DFT results

formula, method, Cr-I internuclear distance to the outgoing ligand in the undissociated reactant [Å], total Wiberg-Mayer bond index to the leaving ligand, reciprocal of the compliance constant of the bond that breaks [N/m], atoms-in-molecules (AIM) charge on the leaving ligand in the reactant [e], D_e (frozen fragment geometries) [kJ/mol]
gas-phase reaction CrO2I2 → CrO2I + I, PBE0-D3(BJ), 2.460, 0.94, 188, -0.26, 217